Calculated properties

phonons at Γ and the response to a field (r²SCAN) run on Ag2CdSiTe4 (space group I-42m), temperature: 900, bands: hse06, carriers: holes, doping: 19 finished: static relative permittivity supplied to AMSET = 11.9, effective phonon energy for polar optical scattering = 17 meV
phonons at Γ and the response to a field (r²SCAN) run on cotunnite-type SrH2 (space group Pnma) finished: static relative permittivity supplied to AMSET = 10.0, effective phonon energy for polar optical scattering = 117 meV
phonons at Γ and the response to a field (r²SCAN) run on Cd3Te2S (space group P3m1) finished: static relative permittivity supplied to AMSET = 10.9, effective phonon energy for polar optical scattering = 24 meV
phonons at Γ and the response to a field (r²SCAN) run on half-Heusler TiPdSn finished: static relative permittivity supplied to AMSET = 27.3, effective phonon energy for polar optical scattering = 30 meV
phonons at Γ and the response to a field (r²SCAN+rVV10) run on pyrite-type MgSe2 (space group Pa-3), temperature: 600, bands: hse06, carriers: holes, doping: 19 finished: static relative permittivity supplied to AMSET = 9.9, effective phonon energy for polar optical scattering = 37 meV
phonons at Γ and the response to a field (r²SCAN+rVV10) run on monoclinic SnSi2Te6 (space group C2/c) finished: static relative permittivity supplied to AMSET = 12.7, effective phonon energy for polar optical scattering = 13 meV
phonons at Γ and the response to a field (r²SCAN+rVV10) run on monoclinic Tl2BiSbTe4 (space group P2/m), temperature: 900, carriers: holes, doping: 19 finished: static relative permittivity supplied to AMSET = 151.7, effective phonon energy for polar optical scattering = 14 meV
phonons at Γ and the response to a field (r²SCAN+rVV10) run on tetragonal CuMg2AlSe4 (space group I-42m) finished: static relative permittivity supplied to AMSET = 7.6, effective phonon energy for polar optical scattering = 41 meV
phonons at Γ and the response to a field (r²SCAN+rVV10) run on Zn4Se3S (space group I-42m), temperature: 300, bands: hse06, carriers: electrons, doping: 19 finished: static relative permittivity supplied to AMSET = 9.1, effective phonon energy for polar optical scattering = 34 meV
phonons at Γ and the response to a field (r²SCAN+rVV10) run on monoclinic CdSbS2Br (space group C2/m) finished: static relative permittivity supplied to AMSET = 35.6, effective phonon energy for polar optical scattering = 21 meV
phonons at Γ and the response to a field (r²SCAN) run on arsenopyrite-type FeAsTe finished: static relative permittivity supplied to AMSET = 30.6, effective phonon energy for polar optical scattering = 39 meV
phonons at Γ and the response to a field (r²SCAN+rVV10) run on monoclinic MgZn2Se3 (space group Cc) finished: static relative permittivity supplied to AMSET = 8.3, effective phonon energy for polar optical scattering = 34 meV
phonons at Γ and the response to a field (r²SCAN) run on MgCdSi2P4 (space group I-4) finished: static relative permittivity supplied to AMSET = 11.0, effective phonon energy for polar optical scattering = 46 meV
phonons at Γ and the response to a field (r²SCAN) run on orthorhombic Mg7SiN6 (space group Ibam) finished: static relative permittivity supplied to AMSET = 12.9, effective phonon energy for polar optical scattering = 75 meV
phonons at Γ and the response to a field (r²SCAN) run on Fe3Al2Si3 (space group P-1) finished: static relative permittivity supplied to AMSET = 44.2, effective phonon energy for polar optical scattering = 49 meV
phonons at Γ and the response to a field (r²SCAN+rVV10) run on rhombohedral NaInS2 (space group R-3m) finished: static relative permittivity supplied to AMSET = 13.2, effective phonon energy for polar optical scattering = 38 meV